Computed values

Within ωB97M-V//r2SCAN+rVV10, SiMe2(NMe2)2 adsorbed on bare amorphous InGaZnO4 (coverage 0.86 per nm², intact) (remark: not checked against measurements; one small patch, and a learned potential made the glass) is found to have a binding energy to the surface (negative if bound) of -2.24 eV.